DFT-r2SCAN gives MgNi2Zn (space group Fm-3m) a nickel 3d occupation number per atom of 9.1, an occupied Ni 3d band center relative to the Fermi level of -1.81 eV, a zinc 3d occupation number per atom of 10 and an occupied Zn 3d band center relative to the Fermi level of -7.26 eV.
DFT-r2SCAN gives IrLiMg₂ (space group Fm3̄m) an iridium 5d occupation number per atom of 8.8 and an occupied Ir 5d band center relative to the Fermi level of -2.00 eV.
DFT-r2SCAN gives AlGa₂Y₂ (space group Immm) an aluminum 3p occupation number per atom of 2.2 and an occupied Al 3p band center relative to the Fermi level of -2.87 eV.
DFT-r2SCAN predicts that N₄Na₂O₈Pd (space group Pna2₁) has a palladium 4d occupation number per atom of 8.8, an occupied Pd 4d band center relative to the valence band maximum of -2.13 eV, a nitrogen 2p occupation number per atom of 2.5, an occupied N 2p band center relative to the valence band maximum of -7.66 eV, an oxygen 2p occupation number per atom of 4.5 and an occupied O 2p band center relative to the valence band maximum of -4.17 eV.
r2SCAN+U predicts that Eu₂Mo₂O₇ (space group R3̄m) has an oxygen 2p occupation number per atom of 4.9 and an occupied O 2p band center relative to the Fermi level of -4.04 eV.
r2SCAN+rVV10 gives Cs₃Nd₂S₆Sm (space group C2/m) a cesium 5p occupation number per atom of 6.0, an occupied Cs 5p band center relative to the valence band maximum of -7.79 eV, a neodymium 5d occupation number per atom of 1.8, a samarium 5d occupation number per atom of 1.8, a sulfur 3p occupation number per atom of 4.9 and an occupied S 3p band center relative to the valence band maximum of -1.20 eV.
DFT-r2SCAN predicts that Gd₆O₁₂Os (space group R3̄) has a gadolinium 5d occupation number per atom of 1.2, an occupied Gd 5d band center relative to the valence band maximum of -3.24 eV, a gadolinium 4f occupation number per atom of 7.1, an occupied Gd 4f band center relative to the valence band maximum of -2.96 eV, an osmium 5d occupation number per atom of 5.0 and an occupied Os 5d band center relative to the valence band maximum of -5.08 eV.
r2SCAN+rVV10 predicts that ZrNbSe4 (space group P2/m) has a zirconium 4d occupation number per atom of 2.8, a niobium 4d occupation number per atom of 4.0, a selenium 4p occupation number per atom of 4.4 and an occupied Se 4p band center relative to the Fermi level of -3.28 eV.
DFT-r2SCAN predicts that AgAlLi₄ (space group Immm) has a silver 4d occupation number per atom of 9.8, an occupied Ag 4d band center relative to the Fermi level of -5.05 eV, an aluminum 3p occupation number per atom of 3.2 and an occupied Al 3p band center relative to the Fermi level of -1.54 eV.
r2SCAN+rVV10 predicts that CdCl₈Cs₃K₃ (space group R3̄m) has a cesium 5p occupation number per atom of 6.0, an occupied Cs 5p band center relative to the valence band maximum of -6.07 eV, a potassium 3p occupation number per atom of 6.0, an occupied K 3p band center relative to the valence band maximum of -10.98 eV, a cadmium 4d occupation number per atom of 10 and an occupied Cd 4d band center relative to the valence band maximum of -5.96 eV.
DFT-r2SCAN gives Ge₂La₂Pt (space group C2/m) a lanthanum 5d occupation number per atom of 2.0, an occupied La 5d band center relative to the Fermi level of -2.54 eV, a lanthanum 4f occupation number per atom of 0.2, an occupied La 4f band center relative to the Fermi level of -1.92 eV, a platinum 5d occupation number per atom of 8.9 and an occupied Pt 5d band center relative to the Fermi level of -3.69 eV.
DFT-r2SCAN predicts that AgPbF6 (space group P-1) has a fluorine 2p occupation number per atom of 5.6 and an occupied F 2p band center relative to the valence band maximum of -2.87 eV.
DFT-r2SCAN gives F₉FrZn₃ (space group P6/mmm) a zinc 3d occupation number per atom of 9.7, an occupied Zn 3d band center relative to the Fermi level of -4.20 eV, a fluorine 2p occupation number per atom of 5.7 and an occupied F 2p band center relative to the Fermi level of -2.06 eV.
DFT-r2SCAN gives BiCFO₃ (space group P6̄2m) a bismuth 6s occupation number per atom of 1.9, an occupied Bi 6s band center relative to the valence band maximum of -8.43 eV, a bismuth 6p occupation number per atom of 1.1, an occupied Bi 6p band center relative to the valence band maximum of -4.82 eV, a carbon 2p occupation number per atom of 1.4 and an occupied C 2p band center relative to the valence band maximum of -5.98 eV.
r2SCAN+rVV10 gives Nb₂Se₃Te (space group P3m1) a selenium 4p occupation number per atom of 4.3 and an occupied Se 4p band center relative to the Fermi level of -3.13 eV.
DFT-r2SCAN gives LaAg3Al2 (space group P6/mmm) an aluminum 3p occupation number per atom of 2.4 and an occupied Al 3p band center relative to the Fermi level of -3.02 eV.
DFT-r2SCAN predicts that Cs₂NpO₆Rb₃ (space group C2/m) has a cesium 5p occupation number per atom of 5.9, an occupied Cs 5p band center relative to the valence band maximum of -7.45 eV, a rubidium 4p occupation number per atom of 5.9, an occupied Rb 4p band center relative to the valence band maximum of -10.31 eV, a neptunium 6d occupation number per atom of 1.8 and an occupied Np 6d band center relative to the valence band maximum of -2.53 eV.
DFT-r2SCAN gives As₂Sb₂Sc₅ (space group Cmce) an arsenic 4s occupation number per atom of 1.6, an occupied As 4s band center relative to the Fermi level of -11.73 eV, an arsenic 4p occupation number per atom of 4.0 and an occupied As 4p band center relative to the Fermi level of -3.75 eV.
DFT-r2SCAN predicts that K3Al(PO4)2 (space group C2/m) has a potassium 3p occupation number per atom of 6.0, an occupied K 3p band center relative to the valence band maximum of -11.71 eV, an aluminum 3p occupation number per atom of 0.8, an occupied Al 3p band center relative to the valence band maximum of -5.90 eV, a phosphorus 3p occupation number per atom of 1.1 and an occupied P 3p band center relative to the valence band maximum of -5.08 eV.
DFT-r2SCAN gives BaGeO₅Ru (space group C2/c) a ruthenium 4d occupation number per atom of 5.9, an occupied Ru 4d band center relative to the valence band maximum of -3.44 eV, an oxygen 2p occupation number per atom of 5.0 and an occupied O 2p band center relative to the valence band maximum of -3.94 eV.
DFT-r2SCAN gives BiNb₃O₉ (space group P2₁/m) an oxygen 2p occupation number per atom of 4.9 and an occupied O 2p band center relative to the valence band maximum of -2.54 eV.
DFT-r2SCAN gives In₂O₇Te₂ (space group C2/c) an indium 5s occupation number per atom of 0.5, an occupied In 5s band center relative to the valence band maximum of -5.49 eV, an indium 5p occupation number per atom of 0.7, an occupied In 5p band center relative to the valence band maximum of -3.85 eV, a tellurium 5s occupation number per atom of 1.4 and an occupied Te 5s band center relative to the valence band maximum of -8.39 eV.
DFT-r2SCAN predicts that Nb4Rh5Zn (space group P4/mmm) has a niobium 4d occupation number per atom of 4.1, an occupied Nb 4d band center relative to the Fermi level of -2.50 eV, a rhodium 4d occupation number per atom of 8.3, an occupied Rh 4d band center relative to the Fermi level of -2.86 eV, a zinc 3d occupation number per atom of 10 and an occupied Zn 3d band center relative to the Fermi level of -7.04 eV.
DFT-r2SCAN predicts that GaRu₃Ti₂ (space group P3̄m1) has a titanium 3d occupation number per atom of 2.7, an occupied Ti 3d band center relative to the Fermi level of -2.25 eV, a ruthenium 4d occupation number per atom of 7.4, an occupied Ru 4d band center relative to the Fermi level of -2.31 eV, a gallium 4s occupation number per atom of 1.1 and an occupied Ga 4s band center relative to the Fermi level of -7.09 eV.
r2SCAN+rVV10 predicts that C₄H₁₀Hg₂O₆P₂ (space group P2₁/c) has a phosphorus 3p occupation number per atom of 1.3, an occupied P 3p band center relative to the valence band maximum of -5.53 eV, an oxygen 2p occupation number per atom of 5.1 and an occupied O 2p band center relative to the valence band maximum of -3.23 eV.
r2SCAN+rVV10 predicts that Na₃Se₆Sn₂U (space group C2/m) has a uranium 6d occupation number per atom of 2.6, a uranium 5f occupation number per atom of 2.8, an occupied U 5f band center relative to the valence band maximum of -1.17 eV, a tin 5s occupation number per atom of 1.9, an occupied Sn 5s band center relative to the valence band maximum of -5.35 eV and a tin 5p occupation number per atom of 1.7.
DFT-r2SCAN gives CuIr₃La₆ (space group P2₁/m) a lanthanum 5d occupation number per atom of 2.1, an occupied La 5d band center relative to the Fermi level of -2.24 eV, a lanthanum 4f occupation number per atom of 0.2, an occupied La 4f band center relative to the Fermi level of -2.28 eV, an iridium 5d occupation number per atom of 8.0 and an occupied Ir 5d band center relative to the Fermi level of -2.74 eV.
DFT-r2SCAN predicts that AgBa₂In (space group P2₁/m) has an indium 5p occupation number per atom of 3.3 and an occupied In 5p band center relative to the Fermi level of -1.15 eV.
r2SCAN+rVV10 predicts that AlCeRbS₄ (space group P2₁/m) has a sulfur 3p occupation number per atom of 4.7 and an occupied S 3p band center relative to the valence band maximum of -2.00 eV.
r2SCAN+rVV10 gives Bi₂Se₄Sr (space group R3̄m) a bismuth 6s occupation number per atom of 2.0, an occupied Bi 6s band center relative to the valence band maximum of -10.36 eV, a bismuth 6p occupation number per atom of 2.3, a selenium 4p occupation number per atom of 4.8 and an occupied Se 4p band center relative to the valence band maximum of -2.19 eV.
DFT-r2SCAN gives Cu₃SrZn₂ (space group Cmcm) a copper 3d occupation number per atom of 9.8, an occupied Cu 3d band center relative to the Fermi level of -3.07 eV, a zinc 3d occupation number per atom of 10 and an occupied Zn 3d band center relative to the Fermi level of -7.51 eV.
r2SCAN+U predicts that Ac2NpO6 (space group Pnnm) has a neptunium 5f occupation number per atom of 3.6, an occupied Np 5f band center relative to the valence band maximum of -1.20 eV, an oxygen 2p occupation number per atom of 4.6 and an occupied O 2p band center relative to the valence band maximum of -1.79 eV.